Within HISS, the (110) facet of ordered AlP0.5As0.5 in No. 122 (d_slab = 7.9 Å) is found to have a computed VBM–CBM gap of 2.27 eV. CoPdSi in No. 129 was studied in HSE (remark: doubtful: it includes the strain energy of another functional's geometry), where its formation energy from the elements equals -0.43 eV/atom.